## bare W(110), reaction MoO2Cl2 → MoOCl2* + O* at a full inhibitor layer of butylphosphonic acid (bound by BuPO3H2 → PC4H10O3* + ½ H2; 5.4 per nm²), 1.48 nm² cell
optB88-vdW//r2SCAN+rVV10 results
remark: not checked against measurements; a higher saddle may lie on the way; other bonds change too; the inhibitors move aside, over an unknown barrier; the top may be a constrained point on the way into the layer
transition-state energy (relative to the separated reactants): 1.02 eV
shift of the transition-state energy by the inhibitor (inhibited less uninhibited surface, each at its best site): 5.31 eV

## methylated a-SiO2 slab modeling SiOCH, bearing 2.8 Si-CH3 groups and 1.4 OH groups per nm², reaction O-H* + MoO2Cl2 → O-MoO2Cl* + HCl at a full inhibitor layer of acetic acid (bound by AcOH + OH* → C2H3O2* + H2O; 0.7 per nm²), simulation cell cross-section 1.45 nm²
r2SCAN+rVV10 results
remark: not checked against measurements; one patch of a glass that a learned potential made; the slab may have a lower form
transition-state energy (relative to the separated reactants): 0.66 eV
activation barrier (from the adsorbed state): 1.23 eV
reaction energy (from the separated reactants to the adsorbed products): 0.12 eV
reaction energy (from the separated reactants to the separated products): 0.40 eV

## hydroxylated monoclinic ZrO2(-111) facet bearing 4.5 bridging OH groups per square nanometer, reaction Mo(NMe2)4 → Mo(NMe2)3* + NMe2* (with further changes of bonds; Mo(NMe2)4 = tetrakis(dimethylamido)molybdenum), simulation cell cross-section 1.33 nm²
optB88-vdW//r2SCAN+rVV10 results
remark: r2SCAN+rVV10 missed its lab check on barriers; a lower path may exist; its electronic state is in doubt
transition-state energy (relative to the separated reactants): -0.26 eV

## hydroxylated w-ZnO(0001) with 5.6 bridging OH nm⁻², reaction HfCl4 → HfCl3* + Cl*, simulation cell cross-section 1.08 nm²
r2SCAN+rVV10 results
remark: this method missed its lab check on barriers; the polar slab has an unscreened field
transition-state energy (relative to the separated reactants): -3.34 eV

## glassy SiO_x at x = 1.5 (Si44O66 structural model), reaction Si-Si + HF → Si-F + H-Si of one molecule with one Si-Si bond, one bond selected for low TS energy, r = 2.33 Å, CN(attacked Si) = 2 O + 2 Si, CN(leaving Si) = 2 O + 2 Si, angles to the bond at the leaving atom 101°, 111° and 122°
rev-vdW-DF2 on r2SCAN+rVV10 geometries results
remark: barely checked against measurements; the glass is a bond-switching model; probably about 0.2 eV too low, to judge by coupled cluster on molecules; the highest of 2 saddles
transition-state energy (relative to the free gas and the empty glass): 0.55 eV
activation barrier (from the molecule's lowest state beside the bond): 0.92 eV

## bare (100) face of TiN, reaction [C4H11O3Si]* + Ru(tmm)(CO)3 → [C4H11O3Si]Ru(tmm)(CO)2* + CO (Ru(tmm)(CO)3 = tricarbonyl(trimethylenemethane)ruthenium) at a full inhibitor layer of butyltrihydroxysilane (bound by Si(nBu)(OH)3 → SiC4H11O3* + ½ H2; 5.6 per nm²), less one molecule per cell,, simulation cell cross-section 1.78 nm²
rev-vdW-DF2//r2SCAN+rVV10 results
remark: not checked against measurements; from a constrained structure, not a true saddle
transition-state energy (relative to the separated reactants): 3.82 eV
activation barrier (from the adsorbed state): 4.37 eV

## bare Ru(0001) slab, reaction [C2H5O]* + Ru(EtCp)2 → EtCp* + [C2H5O]Ru(EtCp) (Ru(EtCp)2 = bis(ethylcyclopentadienyl)ruthenium) at a full inhibitor layer of ethanol (bound by EtOH → C2H5O* + ½ H2; 5.7 per nm²), less one molecule per cell,, simulation cell cross-section 1.57 nm²
rev-vdW-DF2//r2SCAN+rVV10 results
remark: not checked against measurements; from a constrained structure, not a true saddle
transition-state energy (relative to the separated reactants): 2.61 eV
activation barrier (from the adsorbed state): 3.21 eV

## amorphous Al2O3 with 7.2 OH per 100 Å² of surface, reaction O-H* + MoCl5 → O-MoCl4* + HCl at a full inhibitor layer of trichloro(propyl)silane (bound by Si(nPr)Cl3 + H* → SiC3H7Cl2* + HCl; 2.7 per nm²), less one molecule per cell,, simulation cell cross-section 1.11 nm²
r2SCAN+rVV10 results
remark: not checked against measurements; one patch of a glass that a learned potential made; the slab has a lower form
transition-state energy (relative to the separated reactants): -0.29 eV
activation barrier (from the adsorbed state): 1.09 eV
shift of the transition-state energy by the inhibitor (inhibited less uninhibited surface, each at its best site): 1.03 eV
reaction energy (from the separated reactants to the adsorbed products): -1.00 eV
reaction energy (from the separated reactants to the separated products): -0.94 eV

## amorphous WO3 slab with a surface OH density of 4.1 per nm², modeling the native oxide on tungsten, reaction O-H* + Hf(NMe2)4 → O-Hf(NMe2)3* + HNMe2 (Hf(NMe2)4 = tetrakis(dimethylamido)hafnium) at a full inhibitor layer of trimethoxy(propyl)silane (bound by Si(nPr)(OMe)3 + H* → SiC5H13O2* + CH4O; 2.0 per nm²), simulation cell cross-section 1.46 nm²
optB88-vdW//r2SCAN+rVV10 results
remark: not checked against measurements; from a constrained structure, not a true saddle; one patch of a glass that a learned potential made
transition-state energy (relative to the separated reactants): 0.33 eV
shift of the transition-state energy by the inhibitor (inhibited less uninhibited surface, each at its best site): 1.79 eV

## amorphous MoO3 with 4.1 OH per nm² (a model of molybdenum's native oxide), reaction O-[C3H9Si]* + HfCl4 → O-HfCl3* + [C3H9Si]Cl at a full inhibitor layer of (dimethylamino)trimethylsilane (bound by SiMe3(NMe2) + H* → SiC3H9* + C2H7N; 2.7 per nm²), less one molecule per cell,, 1.46 nm² cell
r2SCAN+rVV10 results
remark: not checked against measurements; one patch of a glass that a learned potential made
transition-state energy (relative to the separated reactants): 0.65 eV
activation barrier (from the adsorbed state): 1.83 eV
reaction energy (from the separated reactants to the adsorbed products): -0.75 eV
reaction energy (from the separated reactants to the separated products): -0.05 eV

## amorphous TiO2 with 4.1 OH per 100 Å² of surface, reaction [C5H5N]H* + HfCl4 → [C5H5N]HfCl3* + HCl at a full inhibitor layer of pyridine (bound by pyridine + H* → C5H6N*; 1.4 per nm²), less one molecule per cell,, simulation cell cross-section 1.46 nm²
r2SCAN+rVV10 results
remark: not checked against measurements; one patch of a glass that a learned potential made
transition-state energy (relative to the separated reactants): 0.49 eV
activation barrier (from the adsorbed state): 2.89 eV
reaction energy (from the separated reactants to the separated products): -0.12 eV

## hydrogenated amorphous silicon carbonitride (a-SiCN:H, 39 at.% H, Si36N22C28H54 cell), reaction Si-N + CH3OH → Si-OCH3 + H-N of one molecule with one Si-N bond, mean value for 3 representative bonds
PBE0-D3(BJ) on r2SCAN+rVV10 geometries results
remark: barely checked against measurements; the glass is a bond-switching model; probably about 0.2 eV too low, to judge by coupled cluster on molecules; at some sites the attacked bond doesn't fully break
transition-state energy (relative to the free gas and the empty glass): 1.90 eV
activation barrier (from the molecule's lowest state beside the bond): 2.44 eV

## clean (001) surface of C54-TiSi2, reaction [C2H6N]* + HfCl4 → Cl* + [C2H6N]HfCl3 at a full inhibitor layer of (dimethylamino)trimethylsilane (bound by SiMe3(NMe2) → SiC3H9* + C2H6N*; 1.3 per nm²), simulation cell cross-section 1.57 nm²
rev-vdW-DF2//r2SCAN+rVV10 results
remark: not checked against measurements; from a constrained structure, not a true saddle; the slab has a lower form; the top may be a constrained point on the way into the layer
transition-state energy (relative to the separated reactants): -0.55 eV

## amorphous HfO2 with 6.7 OH per nm², reaction O-H* + Hf(MeCp)2Me(OMe) → O-Hf(MeCp)2Me* + MeOH (Hf(MeCp)2Me(OMe) = methoxo(methyl)bis(methylcyclopentadienyl)hafnium) at a full inhibitor layer of (dimethylamino)trimethylsilane (bound by SiMe3(NMe2) + H* → SiC3H9* + C2H7N; 2.5 per nm²), less one molecule per cell,, 1.19 nm² cell
rev-vdW-DF2//r2SCAN+rVV10 results
remark: not checked against measurements; one patch of a glass that a learned potential made
transition-state energy (relative to the separated reactants): 0.64 eV
activation barrier (from the adsorbed state): 1.60 eV
shift of the transition-state energy by the inhibitor (inhibited less uninhibited surface, each at its best site): 1.13 eV
reaction energy (from the separated reactants to the adsorbed products): -0.37 eV
reaction energy (from the separated reactants to the separated products): 0.33 eV

## borophosphosilicate glass with three B and two P to 14 Si (modelled as Si28B6P4O75), reaction Si-O + HF → Si-F + H-O of one molecule with one Si-O bond, at one 1.63 Å bond picked for a low transition state, with the attacked Si bonded to 4 O, and the leaving O to 2 Si at an angle of 126° to the bond
r2SCAN on r2SCAN+rVV10 geometries results
remark: barely checked against measurements; the glass is a bond-switching model; probably about 0.2 eV too low, to judge by coupled cluster on molecules; the highest of 2 saddles
transition-state energy (relative to the free gas and the empty glass): 0.64 eV
activation barrier (from the molecule's lowest state beside the bond): 0.81 eV

## amorphous Ta2O5 with 4.7 OH per nm², reaction O-H* + HfI4 → O-HfI3* + HI, 1.27 nm² cell
optB88-vdW//r2SCAN+rVV10 results
remark: r2SCAN+rVV10 missed its lab check on barriers; one patch of a glass that a learned potential made; the slab has a lower form
transition-state energy (relative to the separated reactants): -1.64 eV

## bare Pt(111), reaction Ru(tmm)(CO)3 → Ru(tmm)(CO)2* + CO* (Ru(tmm)(CO)3 = tricarbonyl(trimethylenemethane)ruthenium) at a full inhibitor layer of ethanol (bound by EtOH → C2H5O* + ½ H2; 4.2 per nm²), less one molecule per cell,, 1.67 nm² cell
optB88-vdW//r2SCAN+rVV10 results
remark: not checked against measurements; the top may be a constrained point on the way into the layer
transition-state energy (relative to the separated reactants): 0.33 eV
shift of the transition-state energy by the inhibitor (inhibited less uninhibited surface, each at its best site): 3.36 eV

## bare Cu(111) slab, reaction [C4H10O3P]* + MoCl5 → Cl* + [C4H10O3P]MoCl4* at a full inhibitor layer of butylphosphonic acid (bound by BuPO3H2 → PC4H10O3* + ½ H2; 5.4 per nm²), less one molecule per cell,, simulation cell cross-section 1.48 nm²
rev-vdW-DF2//r2SCAN+rVV10 results
remark: not checked against measurements; the reference layer relaxed to a lower form; the top may be a constrained point on the way into the layer
transition-state energy (relative to the separated reactants): 0.39 eV

## amorphous Si3N4 with 4.3 NH2 and 4.3 NH per nm², reaction N-H* + MoO2Cl2 → N-MoO2Cl* + HCl at a full inhibitor layer of trichloro(propyl)silane (bound by Si(nPr)Cl3 + H* → SiC3H7Cl2* + HCl; 2.6 per nm²), 1.16 nm² cell
optB88-vdW//r2SCAN+rVV10 results
remark: not checked against measurements; from a constrained structure, not a true saddle; its edge-sharing tetrahedra may be unusually reactive; one patch of a glass that a learned potential made; the products lie above the transition state; the slab has a lower form
transition-state energy (relative to the separated reactants): 0.33 eV

## amorphous Ga2O3, reaction Ga-O + H2O → Ga-OH + H-O of one molecule with one Ga-O bond, at one 1.89 Å bond picked for a low transition state, with the attacked Ga bonded to 5 O, and the leaving O to 3 Ga at angles of 103° and 118° to the bond
rev-vdW-DF2 on r2SCAN+rVV10 geometries results
remark: barely checked against measurements; a learned potential made the glass; probably about 0.2 eV too low, to judge by coupled cluster on molecules; the search is unsure in glasses with a metal
transition-state energy (relative to the free gas and the empty glass): -0.42 eV

## clean Si(001)-(2×1) with rebonded SB steps, reaction GeH4(g) → GeH3* + H* (dissociative adsorption) at two neighbouring rebonded atoms at a step's foot (bare Si and bare Si), periodic surface cell, 4.73 nm²
rev-vdW-DF2//r2SCAN+rVV10 results
remark: r2SCAN+rVV10 missed its lab check on barriers; the steps were kept buckled, though a level form with spins is lower in some methods
transition-state energy (relative to the separated reactants): -0.28 eV

## organosilicate glass (SiCOH) with one methyl group to each Si (modelled as Si22C22O33H66), reaction Si-CH3 + H2O → Si-OH + CH4 of one molecule with one Si-CH3 bond, mean over 3 typical bonds
r2SCAN+rVV10 results
remark: barely checked against measurements; the glass is a bond-switching model; probably about 0.2 eV too low, to judge by coupled cluster on molecules
transition-state energy (relative to the free gas and the empty glass): 1.78 eV
activation barrier (from the molecule's lowest state beside the bond): 2.12 eV

## Si40O40N18C10H14 model of amorphous SiOCN with 11 at.% hydrogen, reaction Si-N + HF → Si-F + H-N of one molecule with one Si-N bond, one site chosen for a low TS energy: bond length 1.73 Å, Si under attack bound to 3 O and 1 N, departing N bound to 1 H and 2 Si at 116° and 116° from the bond
PBE0-D3(BJ) on r2SCAN+rVV10 geometries results
remark: barely checked against measurements; the glass is a bond-switching model; probably about 0.2 eV too low, to judge by coupled cluster on molecules; the highest of 2 saddles
transition-state energy (relative to the free gas and the empty glass): 0.02 eV
activation barrier (from the molecule's lowest state beside the bond): 0.79 eV

## vitreous HfSiO4, reaction Si-O + H2O → Si-OH + H-O of one molecule with one Si-O bond, for one 1.65 Å Si–O bond chosen for a low-energy transition state, attacked Si bonded to 4 O, leaving O bonded to 1 Si and 2 Hf at 102° and 127° to that bond
PBE0-D3(BJ) on r2SCAN+rVV10 geometries results
remark: barely checked against measurements; a learned potential made the glass; other bonds change too; probably about 0.2 eV too low, to judge by coupled cluster on molecules; the search is unsure in glasses with a metal; the highest of 2 saddles; the attacked bond doesn't fully break; a higher saddle may lie on the way
transition-state energy (relative to the free gas and the empty glass): -0.24 eV